Simulation summary

Compound & Space group & System & Functional & Remark & Result \\
\hline
TiAlN$_{2}$ (titanium aluminum nitride) & I4$_{1}$/amd, no. 141 & Ar bound to the N vacancy, Ar adjacent to 3 Al, 3 Ti, 10 N (vacancy creation included, Ar(g) reservoir, removed N to the pure element) & PBEsol on rescaled r2SCAN geometries & not checked against measurements & solution energy without ZPE correction 11.46 eV; E$_{sol}$ incl. r2SCAN ZPE 11.51 eV \\
gaseous ZnMe(NC4H8) & - & name: methyl(pyrrolidino)zinc & G0W0@ωB97X-D3(BJ)//ωB97X-D3(BJ) & - & binding energy of occupied level 1, counted from the highest, with levels of like energy grouped 7.7 eV \\
borophosphosilicate glass (Si$_{28}$B$_{6}$P$_{4}$O$_{75}$, B:P:Si = 3:2:14) & - & reaction P=O + HCl → P(Cl)-OH of one molecule with one P=O bond, at one 1.45 Å P=O bond chosen for both a low-energy transition state and a low-energy product, with the attacked P bonded to 4 O and the double-bonded O bonded to 1 P & rev-vdW-DF2 on r2SCAN+rVV10 geometries & barely checked against measurements; the glass is a bond-switching model; probably about 0.2 eV too low, to judge by coupled cluster on molecules & reaction barrier measured from the free molecule and the empty glass 0.55 eV; energy barrier relative to the most stable pre-reaction complex at the bond 1.05 eV \\
RuCl2(CO)3 adsorbed on Ru(0001) precovered with 7.9 O per nm² & - & 1.02 nm² cell & rev-vdW-DF2 & - & shortest adsorbate-surface Ru-Ru bond length 2.62 Å; minimum bond length from adsorbed-species carbon to surface ruthenium 2.21 Å; minimum bond length from adsorbed-species chlorine to surface ruthenium 2.48 Å; largest Ru-C bond length inside the adsorbate 1.97 Å; largest C-O bond length inside the adsorbate 1.17 Å; ruthenium–chlorine bond length in the adsorbate 2.61 Å \\
iodine loss from adsorbed SiClI (SiClI* → SiCl* + I*) on the Ni/Si-terminated NiSi(010) slab with bulk axes b < a < c & - & - & r2SCAN+rVV10//rev-vdW-DF2 & the same calculation in rev-vdW-DF2 missed its lab check & transition-state energy relative to the adsorbed reactant 0.31 eV \\
Al(CH$_{3}$CH(CH$_{2}$)CH$_{3}$)3 adsorbed on the Al-terminated RuAl(100) surface & - & - & r2SCAN+rVV10//rev-vdW-DF2 & the same calculation in rev-vdW-DF2 missed its lab check on binding energies & adsorption Gibbs free energy ΔG$_{ads}$(T, p) at T = 200 °C and p = 10 Pa, harmonic approximation -0.32 eV; adsorption Gibbs free energy ΔG$_{ads}$(T, p) at T = 300 °C and p = 10 Pa, harmonic approximation -0.01 eV; adsorption Gibbs free energy ΔG$_{ads}$(T, p) at T = 400 °C and p = 10 Pa, harmonic approximation 0.30 eV \\
the reaction RhCl(PF3)2* + Al* → Rh(PF3)2* + AlCl* on Rh(111) precovered with 11.4 Al per nm² & - & 1.57 nm² cell & harmonic transition-state theory on optB88-vdW//rev-vdW-DF2 & the same calculation in rev-vdW-DF2 missed its lab check on clean surfaces' barriers; the surface itself rearranges; the layer rearranges into a lower form than its reference; an adsorbed state may be short-lived; it may split as it lands; the layer has a lower arrangement that the search missed; the layer rearranges into a higher form than its reference, and a lower one may exist; the search may have missed a lower arrangement of the layer; no saddle, as the path falls straight to the products; may be too fast, as any rise to the separated fragments isn't counted & log10(k$_{f}$/s⁻¹) at 200 °C, per site at unit coverages 10.5; log10(k$_{f}$/s⁻¹) at 300 °C, per site at unit coverages 10.9; log10(k$_{f}$/s⁻¹) at 400 °C, per site at unit coverages 11.1 \\
monoclinic ZrO$_{2}$ & - & Ta–H complex (Ta$_\text{Zr}$–H$_\text{i}$), charge +1, spin 1/2, about C1 symmetry, nucleus: Ta with 7 O at 2.06 to 2.20 Å and 1 H at 2.36 Å, part of the defect and with the most spin & PBEsol on HSE06 geometries & transition-metal guests' couplings missed their lab check; this charge is never the stable one; much of the isotropic part may be the PAW potential's error; the PAW potential made test molecules' isotropic parts too large; the orbital term is left out, and may be large; the isotropic part lacks core polarization & isotropic hyperfine interaction parameter for tantalum-181 -235 MHz \\